Computed values

According to PBEsol + Boltzmann transport with a constant mean free path, TaTe4 (P4/mcc) (r2SCAN-optimized geometry) (remark: the same calculation in r2SCAN missed its lab check; without dispersion, so weakly bound layers or chains may lie too far apart; so anisotropic that a polycrystal's value can lie far from the mean) has an ordinary Hall coefficient R0 at 295 K in a weak field parallel to a (negative for electron-like carriers) of -6.97 ×10⁻¹⁰ m³/C, a low-field ordinary RH (295 K, H ∥ c) of -28.2 ×10⁻¹⁰ m³/C and a directionally averaged low-field Hall coefficient R0 at T = 295 K of -14.1 ×10⁻¹⁰ m³/C. According to RPBE//r2SCAN+rVV10, the removal of one surface atom as Mo(g) on slab of Mo(110) with preadsorbed O (0.50 ML, 2×1 pattern, threefold hollow positions) and 7.2 F atoms subsequently adsorbed per nm² (in-plane supercell area: 1.12 nm2) (remark: not checked against measurements; a rebuilt layer, which a real surface needn't reach; an upper bound) has an E_removal (easiest site found, any ligands from the surface) of 6.20 eV. According to PBEsol on HSE06 geometries, substitutional Y on the Si site in 4H-SiC (4H polytype, charge 0, spin 1/2, on the quasi-cubic site of Si, about Cs symmetry, nucleus: Y with 5 C at 2.20 to 2.91 Å, part of the defect, 2.23 Å from the atom with the most spin) (remark: the isotropic part lacks core polarization) has a ⁸⁹Y Fermi contact coupling a_iso of 5.71 MHz and an Y-89 axial HFCC b (A∥ = a_iso + 2b) of -11.5 MHz. According to HISS, an O vacancy near the interface of amorphous Al2O3 on amorphous InGa3Zn2O8 (2.6 Å into the amorphous InGa3Zn2O8 from interface 1, at a site bonded to 1 Ga + 2 Zn) (remark: one site in one model; the glass itself may hold the carrier; includes a wider rearrangement of the stack; not converged with the cell's size; a lower structure may be missing; the same calculation in HSE06 missed its lab check) has an Et − Ev (+2/0), a-InGa3Zn2O8 of 3.20 eV. According to ωB97X-D3(BJ), gaseous MgFCl (name: chlorofluoromagnesium) has an interatomic distance d(Mg-F) of 1.751 Å, an interatomic distance d(Mg-Cl) of 2.168 Å and a Cl–Mg–F angle of 180 °. At the HSE06 level, an O atom (bonded to 2 Si at 1.63 Å with an angle of 130°; 0.1 Å into the amorphous HfO2 from the interface) in a stack of a-HfO2/a-SiO2 stack (remark: one small model of the interface) shows a net charge on O from ground-state IAO population analysis of -0.94 e. At the HSE06 on r2SCAN geometries level, an O atom (neighbours Ga at 1.82 Å (which has 4 O), Zn at 1.90 Å (4 O), In at 2.10 Å (4 O); 3.04 Å from the defect) at an O vacancy (charge +1; the missing O was bonded to 1 In and 1 Ga; nearest metals Ga at 1.9 Å, In at 1.9 Å, In at 3.2 Å, Zn at 3.5 Å and Zn at 3.9 Å) in InGaZnO4 (amorphous, low density, 4.75 g/cm³) (remark: a learned potential made the glass; this form is never the stable one in HSE06) shows a Ns↑ − Ns↓ in the atom's PAW sphere of 0.005 electrons and a p-electron spin moment of the atom within its PAW sphere of 0.066 electrons. At the r2SCAN level, an In atom (bonded to 5 O; 3.60 Å from the defect) at interstitial H (charge -1; as H on metal; nearest metals Zn at 1.6 Å, In at 2.1 Å, In at 3.1 Å, In at 3.6 Å and Zn at 3.6 Å) in amorphous ternary oxide containing indium and zinc in a mole ratio of 2 to 1 (remark: not checked against measurements; a learned potential made the glass; usually not the lowest form at this charge; without the cell's charged background, about 0.2 eV higher per unit of positive charge; with the core hole its sign may differ) shows an In 1s binding energy shift in the initial-state approximation, relative to the In mean in the pristine film of -0.12 eV and a change in the atom's initial-state In 1s binding energy on introducing the defect of 0.01 eV. At the rev-vdW-DF2 level, B_ad on free-standing ML 2H-WS2 (remark: the same atoms are lower as another defect; such values missed their lab check) shows a transition level ε(+1/0) measured from the VBM of 1.00 eV, a transition level ε(+1/0) measured down from the CBM of 0.86 eV, a defect level ε(+1/0) with respect to the vacuum level of -4.93 eV, a transition level ε(0/−1) measured from the VBM of 1.82 eV, a transition level ε(0/−1) measured down from the CBM of 0.05 eV and a defect level ε(0/-1) with respect to the vacuum level of -4.11 eV. According to PBEsol, the perovskite phase of SrTiO3 ((111) film clamped to the lattice of SrIrO3, space group Cc, pseudocubic axes a ≤ b ≤ c, single domain at 0 K and fixed strain) (remark: the same calculation in r2SCAN+rVV10 missed its lab check; functionals disagree on how polar it is; seems to include a switch that may be irreversible; the cell is polar, so this may be a frozen ferroelectric's response; its symmetry isn't settled; r2SCAN+rVV10 missed a lab check of how strain shifts anatase's soft mode; omits the quantum motion that keeps real SrTiO3 non-polar) has an out-of-plane ΔP at 1 MV/cm (softer polarity) of 39.01 μC/cm2 and a volumetric energy storage density (ESD) at 1 MV/cm across the film thickness in the softer bias polarity of 5.27 J/cm³. According to HSE06, the O–C complex (O_{i}–C_{Al}) in α-Al2O3 (R-3c) (charge 0, spin 1/2, about C1 symmetry, nucleus: O with 4 Al at 1.82 to 2.08 Å, 2.23 Å from the atom with the most spin) (remark: this charge is never the stable one) has a Fermi contact hyperfine coupling a_iso of ¹⁷O of -24.2 MHz, an electron–nuclear dipolar coupling constant T for ¹⁷O (A∥ = A_iso + 2T) of -9.92 MHz, a nuclear quadrupole coupling constant of ¹⁷O of -2.10 MHz, an EFG asymmetry parameter η of 0.84, a spin density integrated over the atom's Voronoi cell of 0.054 electrons and a Ns↑ − Ns↓ in the atom's PAW sphere of 0.003 electrons. According to r2SCAN, an unsupported Ø 0.76 nm nanowire with [110] axial orientation, made of TiAl (P4/mmm) (indices of the four-atom cell, 8 atoms per repeat, as Al4Ti4) (remark: magnetic here, unlike the bulk, perhaps spuriously) has an average relaxation-induced bond strain with respect to the ideal as-cut geometry of -1.9 % and a greatest width of the nanowire between atomic centres of 6.0 Å. At the PBEsol ΔSCF on r2SCAN+rVV10 geometries level, a Cl atom (bonded to Mo, and to Rh of the surface) of intact adsorbed MoO2Cl2 on Rh(111) (clean surface) (areal coverage of 1.01 per square nanometer) (remark: not checked against measurements; at best metastable, as a reacted form is lower) shows a BE(Cl 2p3/2) + Φ(adsorbate-free surface) − BE(Cl 2p3/2, Cl bonded to Mo in MoO2Cl2 gas) of -2.64 eV. At the a collision-limit estimate on r2SCAN-D4//PBE0-D3(BJ) with Lindemann falloff level, the gas-phase reaction MoH2Cp2 → MoHCp2 + H (remark: not checked against measurements) shows a decadic logarithm of the maximum rate coefficient in s⁻¹ at 300 °C in 100 Pa of N2 of -8.1. At the PBEsol on r2SCAN+rVV10 geometries level, an Sr_Hf–V_O pair at the 180° domain wall lying in the (010) plane of the polar o-phase (Pca2₁) of HfO2 (tetragonal order retained and polar layers in registry across the DW, defect charge 0, sites (0, 0, 0) and (0.25, -0.25, 0.25) of the nonpolar reference cell, O site coordination 3, 1 pair/53 Å² of DW, DW propagation by intra-tetrahedral O displacement) (remark: not checked against measurements) shows a domain-wall propagation barrier in the absence of the defect, at equal wall area of 0.234 eV. At the harmonic transition-state theory on optB88-vdW//rev-vdW-DF2 level, the reaction Al(N(CH3)2)2(iPr-amd)* → Al(N(CH3)2)(iPr-amd)* + N(CH3)2* on Al/Ni-terminated NiAl(110) (iPr-amd: N,N'-diisopropylacetamidinate) (remark: the same calculation in rev-vdW-DF2 missed its lab check on barriers) shows a decadic logarithm of the forward rate coefficient in s⁻¹ at 200 °C of 9.0, a decadic logarithm of the forward rate coefficient in s⁻¹ at 300 °C of 9.5, a decadic logarithm of the forward rate coefficient in s⁻¹ at 400 °C of 9.9, a log10 kb (s⁻¹ per site, unit coverages) at 300 °C of 6.3 and a log10 of the reaction probability per gas-surface collision at 300 °C of 0.0. According to HSE06 on r2SCAN geometries, zinc-blende SiC (3C, F-43m) containing 7.6×10²⁰ Ge atoms/cm³ in place of 1.56% of the Si atoms (without spin-orbit coupling, periodic arrangement of neutral dopant atoms, undoped bulk r2SCAN cell dimensions) (remark: not checked against measurements) has a v_doped/v_undoped (conduction band velocity, supercell folding corrected, at the filling level for one electron per dopant) of 1, a spectral weight of the unfolded conduction band at the level corresponding to one electron per dopant of 100 %, a Ge character of the CB (at EF for 1 e⁻ per dopant) of 1.2 % and a host CB weight on the substitution site before doping (at EF for one electron per dopant) of 1.1 %. At the r2SCAN ΔSCF on r2SCAN+rVV10 geometries level, a surface Ru atom (bonded to 9 Ru, and to Zn of the adsorbate; level with the adsorbate-free surface's top heavy atom; one of 3 alike) beside the adsorbed product of the step ZnEt* → Zn* + Et* (earlier: ZnEt2 dissociates at its bond to Et) on Ru(0001) (clean surface) (areal coverage of 0.99 per square nanometer) (remark: its lab check passed, but had no case like this; the product may have lower forms) shows a binding energy of the Ru 3d5/2 photoemission line (zero at the Fermi level, calibrated using one measured line) of 279.60 eV, a Ru 3d5/2 core-level shift with respect to the substrate line of -0.40 eV, an initial-state component of the Ru 3d5/2 binding energy shift with respect to the substrate line of -0.33 eV and a final-state contribution to the Ru 3d5/2 core-level shift relative to the substrate peak of -0.07 eV. According to HSE06 ΔSCF on r2SCAN geometries, substitutional As on the Hf site in monoclinic HfO2 (P21/c) (charge -1, atom: As with 3 O at 1.83 to 1.87 Å, part of the defect) (remark: such values missed their lab check) has a ΔEB(As 3d) relative to As_Hf (q = +1) of -1.79 eV. At the RPBE//rev-vdW-DF2 level, the reaction Cu(CF3C(O)CC(CF3)O)(hfac)* → Cu(hfac)* + CF3C(O)CC(CF3)O* on Cu(111) (hfac: hexafluoroacetylacetonate) (remark: the saddle has no imaginary mode on a rigid slab; the top lies below the separated reactants or products) shows a forward activation barrier from the adsorbed reactant of -0.14 eV. At the r2SCAN+rVV10 level, an O vacancy near the interface of amorphous HfO2 on amorphous InGaZnO4 (6.7 Å into the amorphous InGaZnO4 from interface 2, total charge 0, reaction: the O vacancy + H2 → 2 H on its cations) (remark: one path at one site in one model; may include a change elsewhere in the stack; the products have a lower arrangement; not checked against measurements) shows an energy change from the isolated neutral site and gaseous H2 to the final state of 0.21 eV. According to rev-vdW-DF2, the reaction Mo((CH3)3CNH)((CH3)3CN)(NH2)* → Mo((CH3)3CNH)((CH3)3CN)(NH)* + H* on Mo/N-terminated β-Mo2N(001) (remark: this method puts whole depositions too far uphill; the program warned about an electronic state) has a surface reaction energy ΔE, each adsorbate in its own cell of -0.07 eV. According to RPBE, interfacial H in the Cu(111)/Si3N4(0001) coincidence interface (beta polymorph of Si3N4) (areal solute density 1/0.50 nm⁻², commensurate 9:1 surface cells, θ = 0°, ε(Si3N4) = -0.3%, -0.3%) (remark: the same calculation in r2SCAN missed its lab check; an idealized interface, with no sites tried inside the Si3N4; the fracture surfaces are metastable; the conductor would break within itself first; includes a transfer of charge that parted faces wouldn't have) has a Rice-Wang strengthening energy per solute atom (positive = strengthening, negative = embrittling), solute remaining on the Si3N4 surface of -0.83 eV. At the r2SCAN with spin–orbit coupling + Boltzmann transport with a constant relaxation time level, RhBi2 (P21/c) (r2SCAN structure, axes b < a < c) (remark: the same calculation in r2SCAN missed its lab check on Hall coefficients for a constant mean free path; its Fermi surface is small, so slight doping could change this greatly; so anisotropic that a polycrystal's value can lie far from the mean) shows a directionally averaged low-field Hall coefficient R0 at T = 295 K of -58.0 ×10⁻¹⁰ m³/C.